Computed values

CoAl(110) / cubic 3C-SiC(111) (Si-terminated) coincidence interface containing interstitial C, 0.90 nm² of interface per solute atom, surface cell ratio 8:11, relative rotation 12.4°, residual SiC strain 3.1% / -3.3% by GGA-PBEsol (remark: not checked against measurements; an idealized interface, with no sites tried inside the SiC; the host has moments that may be an artifact; the interface was relaxed in a higher electronic state) -> segregation energy from an interstitial site in bulk CoAl (negative if bound) (most stable site) -2.29 eV